First-principles data

compound  symmetry  functional  remark  mixing enthalpy with respect to Fm-3m InTe and Fm-3m InP [meV/atom]
tetragonal In<sub>2</sub>PTe  P4/mmm  r²SCAN  doubtful: the cell and its end members may not have kept one structure  120.4